{"formula": "cubic Sc4Sb3Se", "sg": "#221", "xc": "DFT (r2SCAN)", "K0 [GPa]": 74}
{"formula": "trigonal LiFeF6", "sg": "#149", "xc": "MACE-MPA-0 (machine-learned potential)", "K0 [GPa]": 33}
{"formula": "tetragonal ScHf2Cu3", "sg": "#123", "xc": "PET-OMAD-S (machine-learned potential)", "K0 [GPa]": 110}
{"formula": "hexagonal TiPtGe", "sg": "#187", "xc": "hybrid DFT (HSE06)", "K0 [GPa]": 189}
{"formula": "TiCo7", "sg": "Fm-3m", "xc": "DFT (PBEsol)", "K0 [GPa]": 219}
{"formula": "tetragonal LaCuGe3", "sg": "#107", "xc": "DFT (PBEsol)", "K0 [GPa]": 89}
{"formula": "MgCdSe2", "sg": "Cm", "xc": "DFT (PBEsol)", "K0 [GPa]": 50}
{"formula": "monoclinic Y2AlInO6", "sg": "#14", "xc": "DFT (PBEsol)", "K0 [GPa]": 183}
{"formula": "rhombohedral SrCaAsBr", "sg": "#160", "xc": "DFT (PBEsol)", "K0 [GPa]": 32}
{"formula": "tetragonal Pt2Cu2InSn", "sg": "#107", "xc": "MACE-MPA-0 (machine-learned potential)", "K0 [GPa]": 119}
{"formula": "Hf2ZrRh", "sg": "P4/mmm", "xc": "DFT (PBEsol)", "K0 [GPa]": 136}
{"formula": "tetragonal Au2ZnGeTe4", "sg": "#121", "xc": "DFT (PBEsol)", "K0 [GPa]": 54}
{"formula": "orthorhombic Y3BiO7", "sg": "#63", "xc": "SevenNet-0 (machine-learned potential)", "K0 [GPa]": 142}
{"formula": "tetragonal Ti2Ru4NiAl3", "sg": "#99", "xc": "DFT (PBEsol)", "K0 [GPa]": 213}
{"formula": "monoclinic LiAgLuBiTe4", "sg": "#10", "xc": "DFT (PBEsol)", "K0 [GPa]": 48}
{"formula": "cubic NiInGe", "sg": "#216", "xc": "optB88-vdW", "K0 [GPa]": 88}
{"formula": "tetragonal cadmium diarsenide", "sg": "#98", "case": "pressure: 1.5 GPa", "xc": "DFT (PBEsol)", "K0 [GPa]": 53}
{"formula": "PtPdSi4", "sg": "P4/mmm", "xc": "hybrid DFT (HSE06)", "K0 [GPa]": 153}
{"formula": "YHAt2", "sg": "P63/mmc", "xc": "PET-MAD-S 1.6+D3(BJ) (machine-learned potential)", "K0 [GPa]": 29}
{"formula": "Pt5Cu", "sg": "P-62m", "xc": "EAM (force field)", "K0 [GPa]": 249}
{"formula": "cubic YMgLaAg", "sg": "#216", "xc": "DFT (PBEsol)", "K0 [GPa]": 50}
{"formula": "Na2ThPbSeS3", "sg": "Pm", "xc": "SevenNet-0 (machine-learned potential)", "K0 [GPa]": 34}
{"formula": "orthorhombic CsKLi4AsP", "sg": "#25", "xc": "DFT (PBEsol)", "K0 [GPa]": 22}
{"formula": "rhombohedral Sc2CF2", "sg": "#166", "xc": "rVV10", "K0 [GPa]": 61}